Simulation summary

bare β-Si3N4(0001), F atom (in C2F3; bonded to C; F-C 1.37 Å; one of 2 alike) of reacted hexafluorobutadiene (split into C2F3 (on N and Si), C2F2 (on N and Si) and F (on Si)), coverage 0.67 per nm²
functional: r²SCAN ΔSCF on r²SCAN+rVV10 geometries
remark: not checked against measurements; the surface is metastable, as it has a lower form; other products may be lower
initial-state part of the F 1s shift (relative to F bonded to C in gaseous C4F6, F-C 1.31 Å): -1.07 eV

bare h-La$_{2}$O$_{3}$(0001), F atom (bonded to C; one of 5 alike) of intact adsorbed hexafluoroacetylacetone (enol), coverage 0.83 per nm²
functional: r²SCAN ΔSCF on r²SCAN+rVV10 geometries
remark: not checked against measurements
initial-state part of the F 1s shift (relative to F bonded to C in gaseous Hhfac, a weighted mean over 6 such atoms): -0.65 eV

pristine Cu$_{2}$O(111), F atom (in C2F3O2; bonded to C; one of 3 alike) of reacted CF3COOH (split into C2F3O2 (on Cu) and H (on O)), coverage 0.81 per nm²
functional: r²SCAN ΔSCF on r²SCAN+rVV10 geometries
remark: not checked against measurements; another termination may be more stable; the surface is metastable, as it has a lower form; includes a rearrangement of the slab; other products may be lower
initial-state component of the F 1s binding energy shift with respect to F bound to C in gaseous CF$_{3}$COOH: -0.59 eV

fluorinated ($\bar{1}$11) facet of m-HfO$_{2}$ (θ_F = 18.3 nm⁻²), F atom (bonded to Mo; F-Mo 1.81 Å) of intact adsorbed MoF6, coverage 0.76 per nm²
functional: r²SCAN ΔSCF on r²SCAN+rVV10 geometries
remark: not checked against measurements; the surface is metastable, as it has a lower form; a bond of the surface opens
initial-state component of the F 1s binding energy shift with respect to F bound to Mo in gaseous MoF$_{6}$: 1.55 eV